[HSE06 with spin–orbit coupling] In2SnTe4 in I-4, negative charge carriers (e⁻): (PF/τ)_max (300 K, abs(S) ≥ 100 μV/K) = 2.4 ×10¹⁰ W/(m K² s), (PF/τ)_max (600 K, abs(S) ≥ 100 μV/K) = 7.2 ×10¹⁰ W/(m K² s)
[r2SCAN] Sr4CaO5 in I4/m, at 300 K: lattice thermal conductivity = 6.4 W m⁻¹ K⁻¹, lattice thermal conductivity κ_pure of isotopically pure material = 6.4 W m⁻¹ K⁻¹, lattice contribution to the thermal conductivity with 100 nm grains = 3.3 W m⁻¹ K⁻¹, lattice thermal diffusivity (D_lat) = 2.9 mm²/s, volumetric specific heat at constant volume = 2.23 MJ/(m³ K), anharmonic phonon linewidth as a percentage of phonon frequency (weighted by heat capacity) = 3.6
[r2SCAN] Heusler Co2TiAl: vibrational free energy F_vib at T = 50 K = 47 meV/atom, vibrational free energy F_vib at T = 100 K = 46 meV/atom, vibrational free energy F_vib at T = 200 K = 36 meV/atom, vibrational free energy F_vib at T = 298 K = 17 meV/atom, vibrational free energy F_vib at T = 600 K = -82 meV/atom, vibrational free energy F_vib at T = 1000 K = -272 meV/atom
[r2SCAN] ZnPdScO4 in C2/c: rms vibrational amplitude of Zn in the a direction at 298 K = 0.077 angstrom, root mean square displacement (RMSD) of Zn along the crystallographic b axis at 298 K = 0.079 angstrom, u_rms,∥c(Zn, 298 K) = 0.075 angstrom, rms vibrational amplitude of Pd in the a direction at 298 K = 0.060 angstrom, root mean square displacement (RMSD) of Pd along the crystallographic b axis at 298 K = 0.061 angstrom, u_rms,∥c(Pd, 298 K) = 0.061 angstrom